Computed values

At the r²SCAN level, Sc₈Se (space group No. 189) shows a unscreened plasma energy of free electrons of 2.43 eV, a least unscreened plasma energy over polarisations of 1.55 eV, a lowest plasmon of 10.68 eV, a sunlight absorbed by an opaque piece of 48 %, a daylight through a 10 nm film of 24 % and a width of hyperbolic range of 0.02 eV.
According to r²SCAN, Au₃Ba₂Ge (space group No. 25) has a resistivity times mean free path along worst axis of 32.0 ×10⁻¹⁶ Ω m².
According to r²SCAN+rVV10, Cs₄Th₂P₆S₁₈ (space group No. 2) has a volume of 27 Å³/atom.
According to r²SCAN+rVV10, ZrGeSe₃S (space group No. 36) has an electron effective mass of 0.64 m_e.
According to r²SCAN, GaRhFe₂ (space group No. 216) has a plasma frequency of 5.37 eV, a rms Fermi velocity of 4.20 ×10⁵ m/s, a resistivity times mean free path of 9.30 ×10⁻¹⁶ Ω m² and a spin polarisation of current of 54 %.
According to r²SCAN, CoNi₂S₃ (space group No. 156) has a formation energy of -0.4 eV/atom.
At the r²SCAN+rVV10 level, SnCuAgTe₃ (space group No. 11) shows an elastic constant (C46) of -3.8 GPa.
According to r²SCAN, Gd2CuSi3 (space group Fmmm) has an electrons per atom (filled shells, Si 3p) of 3.0 and a band centre from the Fermi level (filled shells, Si 3p) of -3.60 eV.
According to r²SCAN+rVV10, Ba₅AsI₅ (space group No. 12) has a field gradient Vzz (As) of 5.18 ×10²¹ V/m², a field gradient's asymmetry (As) of 0.38, a quadrupole coupling size (As) of 38.9 MHz and a highest NQR line (As) of 19.9 MHz.
According to r²SCAN shifted to the HSE06 gap, Cu2MgSiS4 (space group I-42m) has an onset of direct absorption at 1 per μm of 3.09 eV, a computed onset above band gap of 0.11 eV, an onset of direct absorption at 10 per μm of 3.87 eV, a direct absorption at 589 nm of 0.00 per μm and an efficiency of an ideal solar cell 0.5 μm thick by direct absorption of 3.6 %.
According to r²SCAN, InZnZr (space group No. 12) has a permittivity at 633 nm (ε1) of 2.4 and a permittivity at 633 nm (ε2) of 16.
According to r²SCAN, Ga₃Co₄Mn (space group No. 166) has a states at the Fermi level of 0.44 per eV per atom.
At the r²SCAN level, the 155Gd Mössbauer spectrum of GdPd2Ge (space group Pnma) shows an isomer shift against a source in SmPd3 (Gd) of 0.36 mm/s, a quadrupole coupling (Gd) of 3.41 mm/s, a field gradient Vzz (Gd) of 7.75 ×10²¹ V/m² and a field gradient's asymmetry (Gd) of 0.75.
At the r²SCAN level, Fe₁₁WLa (space group No. 44) shows an elastic constant (C44) of 57.8 GPa, an elastic constant (C55) of 65.1 GPa and an elastic constant (C66) of 74.7 GPa.
According to r²SCAN + SOC, NaLiTl2I4 (space group P2/m) has a valence spin splitting of 0.00 meV, a valence spin splitting coefficient α of 0.00 eV Å, a conduction spin splitting of 0.00 meV and a conduction spin splitting coefficient α of 0.00 eV Å.
According to r²SCAN, In₂Zn₁₅Sc₂ (space group No. 166) has a unscreened plasma energy of free electrons of 4.30 eV, a least unscreened plasma energy over polarisations of 4.02 eV, a lowest plasmon of 12.54 eV, a sunlight absorbed by an opaque piece of 35 %, a daylight through a 10 nm film of 10 % and a width of hyperbolic range of 0.00 eV.
At the r²SCAN level, GaAgMgY (space group No. 216) shows an electrons per atom (filled shells, Y 4d) of 2.5, a band centre from the Fermi level (filled shells, Y 4d) of -2.38 eV, an electrons per atom (filled shells, Ag 4d) of 9.8, a band centre from the Fermi level (filled shells, Ag 4d) of -5.41 eV, an electrons per atom (filled shells, Ga 4s) of 1.4 and a band centre from the Fermi level (filled shells, Ga 4s) of -6.49 eV.
According to r²SCAN, AlSb₂O₆ (space group No. 150) has a mean Bader charge (Al) of 2.59 e, a mean Bader charge (Sb) of 2.80 e and a mean Bader charge (O) of -1.36 e.
At the r²SCAN level, platinum trifluoride (space group No. 148) shows an other spins edge below the valence band top of 0.44 eV and an other spins edge above the conduction band bottom of 0.20 eV.
According to r²SCAN, Al₂Ga₃P₃S₃ (space group No. 25) has a distance to the next valence band of 0.04 eV.
According to r²SCAN, RbCuPdS5 (space group P21/m) has a quadrupole coupling size (Cu) of 12.8 MHz and a highest NQR line (Cu) of 6.41 MHz.
At the r²SCAN level, CsNaSeF6 (space group P312) shows a field gradient Vzz (Cs) of -7.33 ×10²¹ V/m², a field gradient's asymmetry (Cs) of 0.00, a quadrupole coupling size (Cs) of 0.608 MHz, a highest NQR line (Cs) of 0.130 MHz, a field gradient Vzz (Na) of 0.74 ×10²¹ V/m² and a field gradient's asymmetry (Na) of 0.00.
At the r²SCAN level, Ni₃CaB₂ (space group No. 191) shows a quadrupole coupling size (Ni) of 5.58 MHz, a highest NQR line (Ni) of 2.79 MHz, a field gradient Vzz (B) of -0.50 ×10²¹ V/m², a field gradient's asymmetry (B) of 0.00, a quadrupole coupling size (B) of 0.491 MHz and a highest NQR line (B) of 0.246 MHz.
According to r²SCAN, Al₂Zr₃ (space group No. 127) has a volume of 21 Å³/atom.